When BiTeF [P3m1] is calculated with DFT-r2SCAN, the density is 7.59 g/cm^3, the energy above the convex hull of competing phases is 94 meV/atom and the cohesive energy is 3.01 eV atom⁻¹.
We ran DFT-r2SCAN on Li₃O [P6₃/mcm, #193] and found that its density is 0.86 g/cm^3, its energy above the convex hull of competing phases is 216 meV/atom, its cohesive energy is 3.16 eV atom⁻¹ and its total density of states (TDOS) at E_F is 0.24 per eV per atom.
We ran DFT-r2SCAN on AcFe₄Al₈ [I4/mmm, #139] and found that its density is 5.40 g/cm^3, its energy above the convex hull of competing phases is 28 meV/atom, its cohesive energy is 4.19 eV atom⁻¹ and its total density of states (TDOS) at E_F is 0.44 per eV per atom.
When NH4Cu2F5·NH3 [Cc] is calculated with r2SCAN+rVV10, the density is 2.97 g/cm^3, the energy above the convex hull of competing phases is 78 meV/atom and the cohesive energy is 3.54 eV atom⁻¹.
We ran r2SCAN+U on IrVO₃ [P3̄1m, #162] and found that its density is 9.33 g/cm^3, its energy above the convex hull of competing phases is 90 meV/atom and its total density of states (TDOS) at E_F is 0.33 per eV per atom.
We ran DFT-r2SCAN on YNbCo [P4/nmm, #129] and found that its density is 6.77 g/cm^3, its energy above the convex hull of competing phases is 58 meV/atom, its cohesive energy is 5.12 eV atom⁻¹ and its total density of states (TDOS) at E_F is 0.61 per eV per atom.
When FeRuO₄ [I4₁md, #109] is calculated with DFT-r2SCAN, the density is 5.92 g/cm^3, the energy above the convex hull of competing phases is -7 meV/atom and the cohesive energy is 5.05 eV atom⁻¹.
We ran r2SCAN+U on AgCrVO₄ [P1̄, #2] and found that its density is 4.90 g/cm^3 and its energy above the convex hull of competing phases is 121 meV/atom.